DFT results

Compound  Symmetry  Case  Method  Remark  Result
Ti5MoCu2  I4/mmm  (100) surface, 8.9 Å film  HSE06  -  electronic DOS in a window of about ±0.2 eV centered on the Fermi energy 0.888 states/eV per atom
Ga2AsSb  P21  -  HSE06  -  electronic DOS in a window of about ±0.4 eV centered on the Fermi energy 0.332 states/eV per atom
MoMgN2  P63/mmc  substitutional vanadium impurity at the Mo site, 1 in every 8 substituted  HSE06  doubtful  calculated max. energy gap near EF 0.805 eV
Zr6N5O  C2/m  -  PBEsol  -  bulk elastic modulus 254 GPa
ilmenite-type calcium stannate  -  substitutional Bi impurity at the Ca site, 1 in every 8 substituted  AM05  doubtful: it includes the strain energy of another functional's geometry  energy of substitution 5.89 eV
InRh2Np2(100)  P4/mbm  3.7 Å thick film  HSE06  -  work function Φ 2.93 eV
HgCuSI  Pna21  -  HSE06  -  calculated E_gap 1.76 eV
TaNbW4  P-3m1  Ti substituting for Ta, 1 in 6  BEEF-vdW  -  electronic DOS in a window of about ±0.4 eV centered on the Fermi energy 0.565 states/eV per atom
MoTa  P4mm  neutral Ta vacancy (next to 8 Mo), in the tantalum-rich limit, using a cell of 24 atoms  r2SCAN+SOC  doubtful: it includes the strain energy of another functional's geometry  formation energy 4.94 eV
V2TiHf3Si4Ge2  Pmm2  -  r2SCAN  doubtful: the cell and its end members may not have kept one structure  mixing enthalpy with respect to Cmmm Ti2VSi2Ge and Cmmm Hf2VSi2Ge 9.003 meV atom⁻¹
ScPt5Pd2  I4/mmm  neutral Pt-on-Pd antisite, 32-atom cell  r2SCAN+SOC  -  electronic DOS in a window of about ±0.4 eV centered on the Fermi energy 0.865 states/eV per atom
cadmium iodide  -  substitutional Te impurity at the I site in a sheet, 1 in every 24 substituted  r2SCAN  -  work function Φ 6.23 eV